According to r2SCAN meta-GGA, hexagonal close-packed technetium has an ε1 at 633 nm of -2.6 and a dielectric loss factor ε″ at 633 nm wavelength of 39.